Y2Se2S (space group No. 62)
functional: r2SCAN+rVV10
heat of formation: -2.26 eV/atom

Mg7Ni4V4O17 (space group No. 1)
functional: HSE06
heat of formation: -2.41 eV/atom

YPdSb (space group No. 186)
functional: r2SCAN+rVV10
heat of formation: -1.20 eV/atom

La3Te3S (space group No. 161)
functional: r2SCAN+rVV10
heat of formation: -1.98 eV/atom

NiRh3SbO8 (space group R-3m)
functional: r2SCAN+U
heat of formation: -1.05 eV/atom

Be3InBP4 (space group No. 215)
functional: r²SCAN
heat of formation: -0.01 eV/atom

Na2Mo3Te4 (space group No. 2)
functional: r2SCAN+rVV10
heat of formation: -0.52 eV/atom

NaBa2AlO4 (space group No. 198)
functional: r²SCAN
heat of formation: -2.76 eV/atom

pyrochlore lead titanium oxide
functional: HSE06
heat of formation: -2.16 eV/atom
experiment: PbTiO3 (distorted CaTiO3 type, P4mm): formation enthalpy -286.5 kcal/mol (298 K)

GaAl2N3 (space group No. 119)
functional: r²SCAN
heat of formation: -1.28 eV/atom

Co4IrPd4 (space group I4/mmm)
functional: r²SCAN
heat of formation: 0.02 eV/atom

CuTiRuO6 (space group No. 102)
functional: r²SCAN
heat of formation: -1.65 eV/atom

YPt4Zn (space group No. 216)
functional: PBEsol
heat of formation: -0.74 eV/atom

W9TeO30 (space group No. 51)
functional: HSE06
heat of formation: -1.97 eV/atom

CsCuMo3O10 (space group Pnma)
functional: r2SCAN+U
heat of formation: -1.87 eV/atom

Hf9Pd4Au (space group P4/mmm)
functional: r²SCAN
heat of formation: -0.51 eV/atom

RbLi2Bi2SbTe3Se3 (space group No. 12)
functional: r2SCAN+rVV10
heat of formation: -0.69 eV/atom

Ti2MoN3 (space group No. 164)
functional: r²SCAN
heat of formation: -1.37 eV/atom

BaMgH3F (space group No. 62)
functional: r2SCAN0
heat of formation: -1.31 eV/atom

AgPtO3 (space group No. 65)
functional: r²SCAN
heat of formation: -0.46 eV/atom

Ni8Cr2O11 (space group No. 147)
functional: r2SCAN+U
heat of formation: -1.49 eV/atom

Al7RuWSi15O42(O2)3 (space group P1)
functional: r2SCAN+rVV10
heat of formation: -2.78 eV/atom

SnSe2 (tin(IV) selenide) (space group No. 122)
functional: r2SCAN+rVV10
heat of formation: -0.38 eV/atom
experiment: SnSe2 (P-3m1): formation enthalpy -124.7 kJ/mol (298 K)

half-Heusler ScPtSb (space group No. 216)
functional: r²SCAN
heat of formation: -1.30 eV/atom